When CsAlSiO4 (F-43m) is calculated with r2SCAN, the ΔEf is -2.99 eV per atom.